Crystal, Space group, Method, Formation energy from the elements [eV per atom]
monoclinic LiHCO3 (lithium hydrogen carbonate), "C2, #5", r2SCAN, -1.60
rhombohedral Ba6Sr2Pt3P3, "R3, #146", r2SCAN, -1.03
ScWO4F, C2/c, r2SCAN, -3.07
tetragonal Ag2BaO4, "I41/amd, #141", r2SCAN, -0.99
trigonal LaSnI, "P-3m1, #164", r2SCAN+rVV10, -1.15
tetragonal RaCeN2, "P4/nmm, #129", r2SCAN, -1.17
hexagonal TcRh, "P-6m2, #187", r2SCAN+rVV10, -0.13
CaHfPd2, P4/mmm, r2SCAN, -0.71